First-principles data

MgTi<sub>2</sub>Mo (P4/mmm) by DFT-r2SCAN -> minimum titanium–molybdenum bond distance d<sub>min</sub> 2.69 Å, minimum magnesium–titanium bond distance d<sub>min</sub> 3.02 Å
C7H8AgN3O4 (P-1) by r2SCAN+rVV10 -> minimum oxygen–hydrogen bond distance d<sub>min</sub> 1.00 Å, minimum carbon–hydrogen bond distance d<sub>min</sub> 1.08 Å, minimum oxygen–nitrogen bond distance d<sub>min</sub> 1.24 Å, minimum carbon–nitrogen bond distance d<sub>min</sub> 1.29 Å, nearest-neighbour spacing d(C–C) 1.39 Å, minimum silver–nitrogen bond distance d<sub>min</sub> 2.18 Å
C<sub>28</sub>H<sub>24</sub>N<sub>8</sub>O<sub>10</sub>Zn (P-1) by r2SCAN+rVV10 -> minimum zinc–nitrogen bond distance d<sub>min</sub> 2.12 Å
MnSnGe<sub>2</sub>Br<sub>8</sub> (P-1) by r2SCAN+U+rVV10 -> minimum germanium–bromine bond distance d<sub>min</sub> 2.54 Å, minimum manganese–bromine bond distance d<sub>min</sub> 2.64 Å, minimum tin–bromine bond distance d<sub>min</sub> 2.94 Å
Sc<sub>2</sub>AgGa<sub>9</sub> (P4/mmm) by DFT-r2SCAN -> nearest-neighbour spacing d(Ga–Ga) 2.83 Å, minimum silver–gallium bond distance d<sub>min</sub> 2.86 Å, minimum scandium–gallium bond distance d<sub>min</sub> 2.89 Å
Ba<sub>8</sub>Y<sub>3</sub>Pt<sub>4</sub>O<sub>18</sub> (Pm-3m) by DFT-r2SCAN -> minimum platinum–oxygen bond distance d<sub>min</sub> 2.00 Å, minimum yttrium–oxygen bond distance d<sub>min</sub> 2.20 Å, minimum barium–oxygen bond distance d<sub>min</sub> 2.81 Å
Ra<sub>2</sub>LuPoO<sub>6</sub> (Fm-3m) by DFT-r2SCAN -> minimum polonium–oxygen bond distance d<sub>min</sub> 2.16 Å, minimum lutetium–oxygen bond distance d<sub>min</sub> 2.19 Å, minimum radium–oxygen bond distance d<sub>min</sub> 3.07 Å
TiNbB<sub>3</sub> (Cmcm) by DFT-r2SCAN -> nearest-neighbour spacing d(B–B) 1.74 Å, minimum niobium–boron bond distance d<sub>min</sub> 2.37 Å, minimum titanium–boron bond distance d<sub>min</sub> 2.39 Å